HSE06-D3(BJ)//r²SCAN+rVV10 gives the ligand transfer F* + GeCl4 → Cl* + GeFCl3, which hands Cl to a top Si atom (originally bonded to 3 O and 1 F) on amorphous SiO2 (4.1 F nm⁻²) (cell area 1.45 nm²) (remark: not checked against measurements; one patch of a glass that a learned potential made; the surface is metastable, as it has a lower form) an E_ads of the reactant prior to reaction (more negative = stronger binding) of -0.67 eV, a ΔE_rxn (separated reactants → separated products) of 0.64 eV, a reaction energy from the separated reactants to the adsorbed products, before desorption of 0.49 eV and an energy to desorb the gaseous product of 0.16 eV.

RPBE//r²SCAN+rVV10 predicts that the reaction Si2H6(g) + H* → Si2H5* + H2(g) (exchange with a surface group; the molecule's Si atom gives one of its own H atoms to the leaving group, and takes the surface's) at a surface Ge atom on H-covered Ge(001)-2×1 (2.56 nm² cell) (remark: not checked against measurements) has an adsorption energy before reaction, E(adsorbed) − E(separated) of 0.36 eV, a ΔE_rxn from the separated reactants to the separated products of 0.02 eV, a reaction energy from separated reactants to adsorbed products, before desorption of 0.09 eV and a desorption energy of the volatile product of -0.07 eV.